Compound & Space group & Method & Result \\
\hline
Pd3Pt2In2 & C2/m & r2SCAN & electrons per atom (filled shells, In 5p) 2.0; band centre from the Fermi level (filled shells, In 5p) -4.05 eV \\
Ba2Au5Al5 & Amm2 & r2SCAN & colour CIELAB (L*) 79; colour CIELAB (a*) 1; colour CIELAB (b*) 0.00; colour CIELAB (C*) 1 \\
K4Ce3AgS8 & R-3m & r²SCAN+rVV10 & plasma frequency 0.13 eV; rms Fermi velocity 0.11 ×10⁵ m/s; resistivity times mean free path 382 ×10⁻¹⁶ Ω m²; lowest plasma frequency 0.02 eV; highest plasma frequency 0.16 eV; resistivity times mean free path along best axis 258 ×10⁻¹⁶ Ω m² \\
Au3GaSb & P21/m, monoclinic & r2SCAN & quadrupole coupling size (Sb) 189 MHz; highest NQR line (Sb) 53.6 MHz \\
Ta15Ru & Pm-3m & r2SCAN & mean Bader basin volume (Ta) 17.5 Å³; mean Bader basin volume (Ru) 20.0 Å³ \\
LaPtAs & I41md, tetragonal & HSE06 & calculated band gap 0.00 eV \\
Rb2PbSn2S4 & C2/m, monoclinic & r²SCAN+rVV10 & electron effective mass 0.51 electron masses \\
RbTl3Ce2S6 & C2/m, monoclinic & r²SCAN with spin–orbit coupling & r2SCAN gap with the coupling 0.35 eV \\
MoNiCu & P-6m2 & r2SCAN & formation energy 0.06 eV per atom \\
211 MAX phase vanadium aluminium carbide & - & r2SCAN & mean Bader basin volume (V) 10.2 Å³; mean Bader basin volume (Al) 16.6 Å³; mean Bader basin volume (C) 10.3 Å³ \\
AgH2F3 & C2/c, monoclinic & r2SCAN & electrons per atom (filled shells, Ag 4d) 10; band centre from the valence band top (filled shells, Ag 4d) -0.53 eV; electrons per atom (filled shells, H 1s) 0.3; band centre from the valence band top (filled shells, H 1s) -7.46 eV; electrons per atom (filled shells, F 2p) 5.6; band centre from the valence band top (filled shells, F 2p) -4.06 eV \\
CeMnSi2 & Cmcm, orthorhombic & r2SCAN & elastic constant (C44) 63.1 GPa; elastic constant (C55) 71.4 GPa; elastic constant (C66) 76.8 GPa \\
Na3AgU2Se6 & C2/m, monoclinic & r²SCAN+rVV10 & volume 25.1 Å³ per atom \\
Ho4Rh7Ge6 & Im-3m & r2SCAN & field gradient Vzz (Ge) 3.45 ×10²¹ V/m²; field gradient's asymmetry (Ge) 0.00; quadrupole coupling size (Ge) 16.4 MHz; highest NQR line (Ge) 2.73 MHz \\
Ba2Mg3Zn6 & Cmmm, orthorhombic & r2SCAN & nearest neighbours (Zn–Zn) 2.44 Å; nearest neighbours (Mg–Zn) 2.83 Å; nearest neighbours (Ba–Zn) 3.53 Å \\
K3BiCd2O6 & C2/m & r²SCAN shifted to the HSE06 gap & refractive index at 589 nm (perpendicular to the ab plane) 1.96; refractive index at 589 nm (along b) 2.05; refractive index at 589 nm (along a) 2.05 \\
C11H14N2O5 & P21 & r²SCAN+rVV10 & elastic constant (C44) 9.1 GPa; elastic constant (C55) 4.4 GPa; elastic constant (C66) 11.7 GPa; elastic constant (C15) 2.4 GPa; elastic constant (C25) 0.4 GPa; elastic constant (C35) 2.1 GPa \\
Hf4C2PS & P-6m2, hexagonal & r2SCAN & absorption of a small sphere in water (400 to 700 nm) 16 μm²/μm³; absorption of a small sphere in water (700 to 1350 nm) 5.4 μm²/μm³ \\
Sc2HfNbN4 & P2/m & r2SCAN & mean Bader charge (Sc) 1.79 e; mean Bader charge (Hf) 2.17 e; mean Bader charge (Nb) 1.86 e; mean Bader charge (N) -1.90 e \\
Y2MgPt4Ge3 & P-4m2, tetragonal & r2SCAN & resistivity times mean free path along worst axis 15.5 ×10⁻¹⁶ Ω m² \\
colquiriite-type LiCaCrF6 & - & r²SCAN+U & electrons per atom (filled shells, Cr 3d) 3.9; band centre from the valence band top (filled shells, Cr 3d) -1.98 eV; electrons per atom (filled shells, F 2p) 5.7; band centre from the valence band top (filled shells, F 2p) -3.55 eV \\
C13H15ClO & P-1, triclinic & r²SCAN+rVV10 & nearest neighbours (C–H) 1.08 Å; nearest neighbours (C–O) 1.23 Å; nearest neighbours (C–C) 1.34 Å; nearest neighbours (C–Cl) 1.73 Å \\
CrTiVS4 & Cm & r2SCAN & field gradient Vzz (Cr) -1.24 ×10²¹ V/m²; field gradient's asymmetry (Cr) 0.96; quadrupole coupling size (Cr) 4.50 MHz; highest NQR line (Cr) 2.57 MHz; field gradient Vzz (Ti) -4.90 ×10²¹ V/m²; field gradient's asymmetry (Ti) 0.11 \\
Ca5Mg4In4 & I4/m & r2SCAN & resistivity times mean free path along worst axis 31.7 ×10⁻¹⁶ Ω m²; spin polarisation of current 8 % \\